DFT results

We ran r2SCAN on HSE06 geometries on the P–vacancy complex (P_Si–V_O) in α-quartz silica (P3_221) (charge 0, spin 1/2, about C1 symmetry, nucleus: O with 2 Si at 1.61 to 1.64 Å, 1.64 Å from the atom with the most spin, the higher in isotropic coupling's size of 2 such) and found that its ¹⁷O NQCC is -4.35 MHz and its net unpaired spin inside the atomic Voronoi polyhedron is 0.077 electrons.